Computed values

hydroxylated α-cristobalite SiO₂(101) (single silanols, 4.9 OH/nm²), Sn atom (in C8H21N2Sn; bonded to 2 N and C, and to O of the surface) of the adsorbed product of the step O-H* + Sn(tBu)(NMe2)3 → O-Sn(tBu)(NMe2)2* + HNMe2, surface coverage 0.61 nm⁻²
functional: r2SCAN ΔSCF on r2SCAN+rVV10 geometries
remark: not checked against measurements; the product may have lower forms
core-level Sn 3d5/2 binding-energy shift (relative to Sn bonded to 3 N and C in gaseous Sn(tBu)(NMe2)3): 1.24 eV
initial-state part of the Sn 3d5/2 shift (relative to Sn bonded to 3 N and C in gaseous Sn(tBu)(NMe2)3): 1.72 eV
final-state (screening) part of the Sn 3d5/2 shift (relative to Sn bonded to 3 N and C in gaseous Sn(tBu)(NMe2)3): -0.48 eV

perovskite CaTiO3 with 1 Bi for Ca and 1 Sc for Ti in 8 formula units, one quasi-random cell, stress-free, space group P1, pseudocubic axes a ≤ b ≤ c
functional: PBEsol
remark: the same calculation in r2SCAN+rVV10 missed its lab check; the perovskite cell's tilts and polarity may come from its cation order; functionals disagree on how polar it is; the cell is polar, so this may be a frozen ferroelectric's response
frequency of the a-polarised soft phonon: 107 1/cm
soft-mode frequency (E ∥ b): 92 1/cm
soft TO mode frequency for E ∥ c: 127 1/cm
soft-mode share of the a-axis lattice permittivity: 0.48
soft-mode fraction of the ionic dielectric constant along b: 0.16
soft-mode fraction of the ionic dielectric constant along c: 0.22

Si₃N₄ on polar Al₀.₂₅Ga₀.₇₅N surfaces, N atom (bonded to 1 Al at 1.82 Å and 2 Ga at 1.85 to 1.87 Å; 3.6 Å from the defect's centre; 0.9 Å into the Al0.25Ga0.75N from the interface at the N face (000-1) of Al0.25Ga0.75N) at an N vacancy (charge +1; 2.3 Å into the amorphous Si3N4 from the interface at the N face (000-1) of Al0.25Ga0.75N) in a stack
functional: HSE06
remark: one small model of the interface; includes a wider rearrangement of the stack; a bond of the stack has broken; a lower structure may be missing
ground-state IAO charge of N: -1.00 e

hydroxylated β-Ga₂O₃(010) with 5.8 terminal and 5.8 bridging OH/nm², reaction O-H* + Ti(OiPr)4 → O-Ti(OiPr)3* + iPrOH (first ligand exchange), lateral cell area of 1.37 nm²
functional: r2SCAN+rVV10
zero-point vibrational contribution to ΔE_ads in the pre-reaction state: -0.01 eV
ZPE contribution to the overall reaction energy, with reactants and products both at infinite separation: -0.01 eV

dissociation of adsorbed H₂O₂ into adsorbed OOH and H on Ni(111)
functional: harmonic transition-state theory on rev-vdW-DF2
remark: this method missed its lab check on barriers; only an estimate, as no saddle converged; a reactant or product has no intact minimum; further bonds break past the saddle
log10 of the forward rate constant in s⁻¹ at 200 °C: 8.7
log10 of the forward rate constant in s⁻¹ at 300 °C: 9.3
log10 of the forward rate constant in s⁻¹ at 400 °C: 9.7
log10 of the reactive sticking probability at 300 °C: -1.5

substitutional Co on W sites at the (114)[11̄0] symmetric tilt grain boundary of C11b-WSi₂, one impurity atom per 0.82 nm²
functional: PBEsol
remark: not checked against measurements
Rice-Wang strengthening energy per solute atom (positive = strengthening, negative = embrittling), solute in its most stable site on either fracture surface: -0.40 eV

Ta(CH₃O)₂(NH₂)* → Ta(CH₃O)₂* + NH₂* on TaN(101̄1) (ε phase, N-term.)
functional: optB88-vdW//rev-vdW-DF2
remark: the same calculation in rev-vdW-DF2 missed its lab check
barrier height from the adsorbed reactant to the transition state: 0.60 eV

lattice diffusion of Bi in fcc Rh
functional: PBEsol
remark: the same calculation in r2SCAN missed its lab check
activation energy for diffusion (including any defect formation energy): 3.51 eV

gallium(III) phosphide, Mn at the Ga position (Mn_Ga), charge 0, spin 2, about C3v symmetry, nucleus: P with 3 Ga at 2.34 to 2.35 Å and 1 Mn at 2.40 Å, 2.4 Å from the atom with the most spin, mean of 3 alike
functional: r2SCAN on HSE06 geometries
remark: the isotropic part lacks core polarization
A_iso(³¹P): -2.30 MHz
axial hyperfine parameter b of phosphorus-31 (with A∥ = a + 2b): -3.15 MHz

gas-phase dissociative electron attachment e⁻ + Co(CO)2(NO)(NCMe) → Co(CO)(NO)(NCMe)⁻ (rearranged) + CO, NCMe: acetonitrile
functional: B2GP-PLYP-D3(BJ)//ωB97X-D3(BJ)
remark: not checked against measurements; the double hybrid and the other functionals disagree
thermodynamic threshold energy at 0 K: 1.29 eV

vapor-phase reaction of the amidinate Ir(Me-amd)(CO) with H₂O yielding IrH(Me-amd)(OH)(CO), Me-amd: N,N'-dimethylacetamidinate
functional: transition-state theory with Eckart tunneling on PW6B95-D3(BJ)//ωB97X-D3(BJ)
remark: the same calculation in ωB97M-V missed its lab check on rates; overstated, as the saddle lies below the reactants; may be far slower at low pressure
log₁₀ of the second-order rate constant (cm³ molecule⁻¹ s⁻¹) in the infinite-pressure limit at 100 °C: -10.3
log₁₀ of the second-order rate constant (cm³ molecule⁻¹ s⁻¹) in the infinite-pressure limit at 200 °C: -11.0
log₁₀ of the second-order rate constant (cm³ molecule⁻¹ s⁻¹) in the infinite-pressure limit at 300 °C: -11.5
log₁₀ of the second-order rate constant (cm³ molecule⁻¹ s⁻¹) in the infinite-pressure limit at 400 °C: -11.8

silicon, Sn–Zn complex (Sn_Si–Zn_Si), μ_tot(q = -1) = 1 μB, μ_tot(q = -2) = 0 μB
functional: r2SCAN
remark: from an extrapolated curve; such barriers missed their lab check, and real ones can be far lower
classical hole capture barrier at charge -2 from the configuration coordinate diagram: 1.11 eV

the aqueous cleavage of the W-O bond of WO2(OH)-OWO2OH (a cluster model of WO3) by H3PO4, 4 further explicit waters, etchant at 1 mol/L, a path on which the metal first binds the new group
functional: LC-ωPBE-D3(BJ)/SMD//B3LYP-D4
remark: this method missed its lab check; includes the metal's uptake of water; the metal may hold too few waters; forms with a further bridge, which can be much lower, were left out
ΔG of the reactant complex vs. separated reactants (25 °C): -59.0 kJ mol⁻¹
Gibbs free energy at 25 °C of intermediate Int1 (after the metal binds a new ligand other than water, before bond cleavage) referenced to the infinitely separated reactants: -24.3 kJ mol⁻¹
Gibbs free energy of the second transition state (H transfer) relative to the separated reactants at 25 °C: -14.7 kJ mol⁻¹
G_rel of intermediate 2 after coordination of a new non-water ligand to the metal and before bond cleavage (25 °C, reference: separated reactants): -54.3 kJ mol⁻¹
G_rel of the 3rd TS (H transfer, T = 25 °C, zero at separated reactants): -25.8 kJ mol⁻¹
Gibbs free energy of the third intermediate (bond intact, new non-water ligand on the metal) relative to the separated reactants at 25 °C: -47.1 kJ mol⁻¹

net deposition reaction ZrF₄ (g) + 4 SiH₄ (g) -> ZrSi₂ (s) + 2 SiF₂ (g) + 8 H₂ (g)
functional: optB88-vdW//rev-vdW-DF2
remark: this method missed its lab check, putting depositions too far uphill
electronic reaction energy ΔEr: 2.19 eV
free energy change of the reaction at 200 °C, 1 bar of each gas: -0.79 eV
free energy change of the reaction at 300 °C, 1 bar of each gas: -1.35 eV
free energy change of the reaction at 400 °C, 1 bar of each gas: -1.93 eV

hafnium impurity at the CSL Σ7 (213̄0)[0001] symmetric tilt boundary in close-packed hexagonal ruthenium, one impurity atom per 0.61 nm²
functional: r2SCAN
remark: only its sign was checked against measurements; the host has moments that may be an artifact
Rice-Wang strengthening energy per solute atom (positive = strengthening, negative = embrittling), solute in its most stable site on either fracture surface: 0.34 eV
W_sep(segregated) − W_sep(clean), solute at the lowest-energy site on either fracture surface: 0.09 J/m²

M-phase (P21/c) HfO₂ (111) film with 6 layers of metal ions and vacuum on both sides, clean film with 2 Al on the Hf sublattice and 1 O vacancy per cell (A = 49 Å²), Al in the second-outermost cation layer
functional: r2SCAN+rVV10
remark: not checked against measurements
mean bond-vector displacement upon doping in cation plane 1 from the face nearest the dopants: 0.75 angstrom
mean bond-vector displacement upon doping in cation plane 2 from the face nearest the dopants: 0.52 angstrom
mean bond-vector displacement upon doping in cation plane 3 from the face nearest the dopants: 0.07 angstrom
mean bond-vector displacement upon doping in cation plane 4 from the face nearest the dopants: 0.02 angstrom
mean bond-vector displacement upon doping in cation plane 5 from the face nearest the dopants: 0.01 angstrom
mean bond-vector displacement upon doping in cation plane 6 from the face nearest the dopants: 0.00 angstrom